Task: estimate the r2SCAN result for barium monosilicide [Cmcm, orthorhombic].
Answer: states at the Fermi level per eV per atom of its element (Ba 5d) 0.32 and states at the Fermi level per eV per atom of its element (Si 3p) 0.094